Computed values

an extra Ni atom in amorphous Si3N4, charge +1, Fermi level at mid-gap, mean over cells' lowest sites; r2SCAN meta-GGA (remark: not checked against measurements; a learned potential made the glass; the guest binds to a flaw of the glass in some cells); solution energy (against bulk Ni) 1.36 eV; solution energy (against a free Ni atom) -3.23 eV
O_i in a-In-Ga-O (In:Ga = 1:5), charge 0, as a peroxide ion, with O bonded to Ga at 1.97 Å, Ga at 2.01 Å, and O bonded to Ga at 1.92 Å, Ga at 2.02 Å; r2SCAN meta-GGA (remark: a learned potential made the glass); O-O bond length 1.447 Å; highest harmonic wavenumber of the defect's atoms, with the host held 978 cm-1; mean Bader charge of that O -0.70 e
GaPtLi2 (F-43m, no. 216), DFT-r2SCAN optimised crystal structure; r²SCAN+SOC + Boltzmann transport with a constant relaxation time (remark: the same calculation in r2SCAN missed its lab check on Hall coefficients for a constant mean free path; the mean Hall coefficient's sign depends on the scattering that is assumed); ordinary weak-field Hall coefficient at 295 K (negative if electron-like) 0.619 ×10⁻¹⁰ m³/C
aqueous cleavage of the Si-O bond of Si(OSiH3)2(OH)-OSiH3 (a cluster model of SiO2) by water (helped by NH4⁺), associative attack at 1 molar etchant, with 3 more water molecules included explicitly; ωB97M-V/C-PCM//B3LYP-D4 (remark: this method missed its lab check; in ωB97M-V/SMD it lies below a neighboring minimum, so is no barrier from that side); Gibbs energy of the first transition state relative to the separated reactants (Si-O forms and 2 H transfers, 25 °C) 100.7 kJ/mol; Gibbs energy of the second transition state relative to the separated reactants (H transfer, 25 °C) 87.8 kJ/mol; Gibbs energy of the third transition state relative to the separated reactants (Si-O breaks, 25 °C) 79.9 kJ/mol
5-atom cluster of aluminum on an α-cristobalite SiO2(101) slab terminated with 4.9 single silanols nm⁻², lowest in energy among the heaped or upright isomers; r²SCAN+rVV10; shortest Al-Al distance within the cluster 2.45 Å; shortest distance to a surface O atom 1.92 Å; net Bader charge on the cluster 0.28 e; net Hirshfeld spin moment on the cluster 0.9 μB; adhesion energy against the free cluster frozen in this shape (positive if bound) 1.41 eV
Sn adatom defect in free-standing monolayer MoTe2 (2H phase); HSE06 hybrid DFT (remark: such sites, shapes and spins missed their lab check); height of the Sn atom above the sheet's outer atomic plane (charge +1) 2.36 Å; Bader charge of the Sn atom (charge +1) 0.55 e; net spin moment (charge 0) 2 μB; distance from the Sn atom to its nearest neighbour, Te (charge 0) 2.84 Å; height of the Sn atom above the sheet's outer atomic plane (charge 0) 2.77 Å; Bader charge of the Sn atom (charge 0) 0.15 e
a-GaZnO (Ga:Zn = 5:1), Zn atom (neighbours O at 1.96, 1.97, 1.98 and 2.06 Å; H at 1.85 Å; nearest metal Ga at 2.96 Å; 1.85 Å from the defect) at an O vacancy holding one H (charge 0; as H on metal; the missing O was bonded to 2 Ga and 1 Zn; nearest metals Ga at 1.6 Å, Ga at 1.8 Å, Zn at 2.2 Å, Ga at 2.9 Å and Ga at 3.1 Å); HSE06 on r²SCAN geometries (remark: a learned potential made the glass; it may ionize in a larger cell; this form is never the stable one in HSE06); net s spin on the atom (in its PAW sphere) 0.007 electrons; net p spin on the atom (in its PAW sphere) 0.007 electrons; net d spin on the atom (in its PAW sphere) 0.006 electrons
amorphous Ta2O5 with 4.7 OH per nm², bis(ethylcyclopentadienyl)ruthenium adsorbed on a full inhibitor layer of (dimethylamino)trimethylsilane (bound by SiMe3(NMe2) + H* → SiC3H9* + C2H7N; 3.9 per nm²), less one molecule per cell,, 1.27 nm² cell, gas at 10 Pa; transition-state theory on ωB97M-V//r²SCAN+rVV10 (remark: not checked against measurements; crowded by its periodic images; one patch of a glass that a learned potential made; the slab has a lower form; with estimated vibrations); log10 of the equilibrium fractional coverage by the intact molecule, ignoring reactions (250 °C) -7.4
Zr(cyclo[C(CH2)CHCHCHCH]) adsorbed on Si-terminated ZrSi2(021) (axes c < a < b); optB88-vdW//rev-vdW-DF2 (remark: the same calculation in rev-vdW-DF2 missed its lab check); formation energy (against Zr(s), CH4(g) and H2(g)) 3.59 eV
an adlayer of atomic Ni on Ni/Si-terminated NiSi(111), 1.16 nm² cell; optB88-vdW//rev-vdW-DF2 (remark: not checked against measurements; lies above a mixture of thinner and denser layers in rev-vdW-DF2; may be far too high, as forms that rebuild the surface were set aside); mean formation energy per adsorbate (10.4 per nm², against Ni(s)) -0.09 eV
wurtzite AlN with Mg on 6.25% of the cation sites and W on 2.08% of the cation sites, stress-free, one quasi-random Al44Mg3WN48 cell, single domain; DFT-LDA (remark: the same calculation in r2SCAN+rVV10 missed its lab check); piezoelectric constant d33 7.9 pm/V; piezoelectric constant d31 -3.1 pm/V; piezoelectric constant d15 -3.1 pm/V; piezoelectric constant d33,f of a clamped film (along c) 5.76 pm/V
gas-phase reaction GeHF3 → GeF3 + H; r²SCAN-D4//PBE0-D3(BJ); bond dissociation enthalpy at 298 K 343.3 kJ/mol